We ran r2SCAN on Mn diffusion along the Σ9 (111)/(-1-15)[1-10] asymmetric tilt grain boundary in fcc Cu (remark: this method missed its lab check; metastable, as the host can rebuild around the defect; may depend on the cell's width) and found that its Em(Mn_i) along [1-10], interstitial or interstitialcy is 0.92 eV and its Em(Mn_i) along [11-2], interstitial or interstitialcy is 1.97 eV.